Simulation summary

Within DD-PBE0 on HSE06 geometries, a nearest-neighbor In<sub>Hf</sub>–Sc<sub>Hf</sub> pair in m-hafnia (charge -1, spin 1/2, about C1 symmetry, nucleus: Hf with 7 O at 2.05 to 2.25 Å, 2.1 Å from the atom with the most spin) (remark: a lower, rearranged state exists; the isotropic part lacks core polarization) is found to have an isotropic component of the ¹⁷⁷Hf hyperfine tensor of -17.7 MHz and a ¹⁷⁷Hf dipolar HFC A<sub>dip</sub> (A∥ = A<sub>iso</sub> + 2A_dip) of -0.70 MHz.